Calculated properties

According to r2SCAN+rVV10, a single Nb adatom at an A step (with a square microfacet) of Pd(111) (remark: the adatom is metastable, as it's lower once it enters or rearranges the surface; the slab's magnetism may be an artefact) has an E(step foot) − E(terrace) of -1.528 eV.
At the r²SCAN level, Au diffusion by exchange with a vacancy in palladium silicide (P-62m, #189) (substitutional on the Pd site, paired with V_Pd) shows a Bader charge on Au in the most stable configuration of -0.37 e, a magnetic moment of the gold atom in the minimum-energy configuration of 0 μ_B, a defect-induced volume change upon relaxation, lowest-energy state of 0.6 Å3, a minimum Au-Si distance in the ground state of 2.64 angstrom and a minimum Au-Pd distance in the ground state of 2.77 angstrom.
At the r²SCAN level, a vacancy of Zr in ZrSiO4 (I41/amd) (net spin 0 μB at charge -2 and 1 μB at charge -3) (remark: a lower electronic state was found; one charge is never the lowest (negative U); such energies were too low in their lab check) shows a vertical optical ionization energy, electron to the conduction band, initial charge state -3 of 5.08 eV and a vertical emission energy for recombination of a valence band hole with the defect in charge state -3 of 0.16 eV.
At the r²SCAN level, an O atom (bonded to 2 Ga and 1 Zn; 2.82 Å from the defect) at interstitial H (charge -1; as H on metal; nearest metals Zn at 1.7 Å, Ga at 1.7 Å, Ga at 2.7 Å, Zn at 2.8 Å and Zn at 3.1 Å) in gallium zinc oxide (amorphous, 1 Ga per 2 Zn) (remark: such values missed their lab check; a learned potential made the glass; usually not the lowest form at this charge) shows a C_Q (e²qQ/h) of ¹⁷O of 3.19 MHz and an electric field gradient asymmetry parameter of 0.35.
At the r2SCAN+rVV10 level, a C atom (bonded to 3 H and N; one of 8 alike) of intact adsorbed Sn(NMe2)4 on fluorinated monoclinic HfO2(-111), with 18.3 F per nm² (coverage 0.76 per nm²) (remark: the surface is metastable, as it has a lower form; a bond of the surface opens) shows a shortest C-H bond distance of 1.09 angstrom, a distance from C to its farthest bonded H neighbor of 1.10 angstrom, a bond distance R(C–N) of 1.49 angstrom and a Δz above the uppermost heavy atom of the adsorbate-free surface of 1.9 angstrom.
According to transition-state theory on r2SCAN+rVV10, the reaction H* + H* → H2(g) (recombinative desorption) at two bonded surface atoms (In-H and P-H) on otherwise clean 2×2-reconstructed InP(111)A (cell cross-section 1.80 nm² parallel to the surface) (remark: this method missed its lab check on barriers; a higher saddle may lie on the way) has a base-10 logarithm of the barrier-crossing rate constant in s⁻¹ at 400 °C of 2.0, a base-10 logarithm of the barrier-crossing rate constant in s⁻¹ at 550 °C of 4.1 and a base-10 logarithm of the barrier-crossing rate constant in s⁻¹ at 700 °C of 5.5.
At the ωB97M-V/SMD//B3LYP-D4 with no outer waters and a literature proton hydration energy level, the reaction [Sc(C₄H₄O₆)(H₂O)₄]⁺(aq) ⇌ [Sc(C₄H₃O₆)(H₂O)₄](aq) + H⁺(aq) (ligand, in any protonation state: L-tartrate) (remark: this method missed its lab check; the method's mean absolute error on like measurements is 4.1 log units) shows an acidity constant pK_a at 25 °C of 2.2 and a standard Gibbs free energy of reaction at 25 °C of 12.3 kJ mol⁻¹.
According to ωB97M-V//ωB97X-D3(BJ), the gas-phase dissociation WCl5(thf)⁺ → WCl5⁺ + THF (thf: tetrahydrofuran) (remark: not checked against measurements; far from the other functionals) has a 0 K dissociation energy of 1.80 eV.
At the HSE06-D3(BJ)//r2SCAN+rVV10 with a CCSD(T) cluster correction level, the etch step (*O)3Si(CH3) + HF(g) + NH3(g) → (*O)3SiF + CH4(g) + NH3(g) (HF replacing CH3, with NH3 as the proton's relay) on Si-CH₃-terminated α-cristobalite SiO₂(101) at 4.9 groups nm⁻² (computational cell spanning 1.63 nm² in the surface plane) (remark: not checked against measurements) shows a coadsorption energy E_coads of both reactant molecules (negative = bound) of -0.81 eV, a ΔE_rxn with reactants and products at infinite separation of -1.61 eV, a ΔE (separated reactants → adsorbed products) of -2.01 eV and an E_des (both gaseous products together) of 0.40 eV.
At the optB86b-vdW level, a 3-layer stack of WSe2 in AbA BcB AbA stacking (sites lettered from the bottom, anions in capitals) (remark: not checked against measurements; sensitive to the choice of valence shells) shows an interlayer binding energy per unit area per interface of 24.75 meV/Å².
At the PBEsol ΔSCF on HSE06 geometries level, an N atom (bonded to 3 Si at 1.69 to 1.80 Å; 2.8 Å from the defect's centre; 1.5 Å into the amorphous Si3N4 from the interface) at an N dangling bond (backed by two Si) with Se in place of the N (charge 0; 4.2 Å into the amorphous Si3N4 from the interface) in a stack of Si₃N₄ capped with SiO₂ (remark: atoms' shifts narrowly missed their lab check; one small model of the interface) shows a nitrogen 1s binding energy minus its average over the interior of the amorphous Si₃N₄ lacking the defect of -0.07 eV, a nitrogen 1s chemical shift excluding final-state screening, referred to the average photoemission line inside the amorphous Si₃N₄ film without the defect of -0.11 eV and a final-state contribution to the N 1s core-level shift relative to the mean line inside defect-free amorphous Si₃N₄ of 0.04 eV.
According to PBE0-D3(BJ)//ωB97X-D3(BJ), the gas-phase dissociative electron attachment e⁻ + Mn(EtCp)(OH) → Mn(OH)⁻ + EtCp (remark: not checked against measurements) has a thermochemical threshold at 0 K of 2.28 eV.
According to r²SCAN, Mg diffusion by exchange with a vacancy in molybdenum mononitride (Pnma, #62) (replacing molybdenum, paired with a molybdenum vacancy, axes b < c < a, rich limits from the pure elements or spontaneous vacancy formation, competing compounds not considered) (remark: this method missed its lab check; the perfect host can distort, which makes this less sure; a structure wasn't relaxed in its final electronic state; diffusion in real samples may be far faster) has a Q with thermal equilibrium vacancies (Mo-rich limit) of 3.57 eV and a Q with thermal equilibrium vacancies (N-rich limit) of 2.55 eV.
At the r2SCAN+rVV10 level, the etch step (*N)3Si(NH2) + HF(g) + H2O(g) → (*N)3SiF + H2O(g) + NH3(g) (HF replacing NH2, with H2O as the proton's relay) on β-Si₃N₄(10-10) with NH₂ and NH coverages of 4.5 and 4.5 nm⁻² (computational cell spanning 1.32 nm² in the surface plane) (remark: this method missed its lab check on barriers; a better way to the gas may need less) shows an effective activation energy E_a,eff (largest rise from any state to any subsequent state, desorption included) of 1.08 eV.
At the r²SCAN level, Ar solute at the Σ17 (530)[001] symmetrical tilt GB in bcc Mo (Mo substitutional site, 1.4 Å off the boundary plane, 1 solute/0.87 nm²) (remark: this method missed its lab check) shows a ΔE_seg (bulk Mo substitutional reference, negative = exothermic segregation) of -2.03 eV.
According to PBEsol on r2SCAN+rVV10 geometries, a short-circuited capacitor of tetragonal P42/nmc Hf₀.₅Zr₀.₅O₂(100) with Ta-terminated TaN(111) electrodes (8 cation planes thick, ordered alloy, clamped to the polar phase's lattice, pseudocubic indices, fourfold axis in the plane along the polar phase's long axis, rock-salt TaN strained to fit the film, abrupt single-domain model) (remark: not checked against measurements; some inner layers became distorted; an electrode reconstructed; rough, as the potential in the film isn't linear) has a magnitude of the normal component of the electric field within the film of 0.4 MV/cm.
At the LAK on r2SCAN geometries level, a Zn atom (bonded to 4 O; 3.95 Å from the defect) at interstitial H (charge -1; as H on metal; nearest metals Zn at 1.7 Å, Zn at 1.8 Å, Zn at 2.3 Å, Zn at 2.4 Å and Zn at 2.7 Å) in gallium zinc oxide (amorphous, 1 Ga per 1 Zn) (remark: such values missed their lab check; a learned potential made the glass; usually not the lowest form at this charge; includes a lasting rearrangement of the glass) shows a ⁶⁷Zn NMR quadrupolar coupling parameter C_Q of 22.2 MHz.
According to HSE06, the C–F complex (C(O)–F(O)) in alpha-alumina (R-3c, #167) (charge +1, spin 1, about C1 symmetry, nucleus: Al with 5 O at 1.82 to 2.09 Å and 1 C at 2.10 Å, 2.1 Å from the atom with the most spin) (remark: the ground state is unsure; the isotropic part lacks core polarization) has an isotropic hyperfine parameter a for ²⁷Al of 30.3 MHz and an axial part b of the aluminum-27 hyperfine interaction (A∥ = A_iso + 2b) of 5.42 MHz.
At the r2SCAN+rVV10 level, the reaction H2S(g) → S(surface) + H2(g) on initially unpassivated TiN(100) with sulfur adsorbed to an areal density of 8.4 atoms/nm² (simulation cell with a 0.71 nm² cross-section parallel to the surface) (remark: not checked against measurements; a rebuilt layer, which a real surface needn't reach; the slab may be too thin) shows an average reaction energy from zero to this coverage of -0.59 eV.
At the r²SCAN level, the O–vacancy complex (O(As)–V(Al)) in zinc-blende aluminum arsenide (F-43m, #216) (charge -2, C3v symmetry, local vibrational mode: the 4th highest of 4, 2-fold degenerate, in a phonon gap) shows a normalised kinetic energy distribution (KED) weight of the As atom contributing 3rd most to the mode out of 5 nearby of 0.04, a fractional contribution of a nearby arsenic atom to the kinetic energy of the mode (4th highest of 5 such contributions) of 0.02 and a fractional contribution of a nearby arsenic atom to the kinetic energy of the mode (5th highest of 5 such contributions) of 0.02.
At the PBEsol on HSE06 geometries level, the Al–Ga complex (Al(Zr)–Ga(Hf)) in HZO (Pc, #7) (polar orthorhombic phase, Hf and Zr in alternate (001) planes, charge -1, spin 1/2, about C1 symmetry, nucleus: O with 1 Al at 1.95 Å and 1 Zr at 2.42 Å, with the most spin) (remark: this charge is never the stable one) shows an isotropic ¹⁷O hyperfine constant A_iso of -29.8 MHz, a ¹⁷O anisotropic hfi parameter (A∥ − a)/2 of -102 MHz, an e²qQ/h for ¹⁷O of -10.1 MHz and a net unpaired spin inside the atomic Voronoi polyhedron of 0.689 electrons.
According to rev-vdW-DF2, the reaction Rh(EtCp)(chd)* → Rh(cyclo[C(CHCH3)CHCHCHCH])(chd)* + H* on Rh(111) precovered with 1.3 (EtCp) per nm² (1.57 nm² cell, chd: 1,3-cyclohexadiene) (remark: this method missed its lab check on clean surfaces' barriers) has an activation energy (E_a) relative to the adsorbed reactant state of 0.41 eV and a TS energy shift, covered minus clean surface, gas-referenced of 0.37 eV.
At the r2SCAN+rVV10//rev-vdW-DF2 level, the reaction Co(Me-amd)* → Co* + Me-amd* on Co(0001) (Me-amd: N,N'-dimethylacetamidinate) (remark: the same calculation in rev-vdW-DF2 missed its lab check; the saddle has no imaginary mode on a rigid slab) shows an activation energy (E_a) relative to the adsorbed reactant state of 0.31 eV.
According to RPBE on r2SCAN geometries, amorphous Ta₄₀W₃₅Si₂₅ with one W atom replaced by Ga (sample mean, one value per site) (remark: not checked against measurements; a learned potential made the glass; only 1 site gave a value; sites were chosen for an easy hop of the host's atom) has an E_bind to an adjacent W vacancy (> 0 for attraction) of 0.14 eV, an E_m (hop into adjacent W vacancy) of 1.59 eV and an activation energy offset from tungsten self-diffusion by vacancy hopping (migration energy difference minus vacancy binding energy) of -1.14 eV.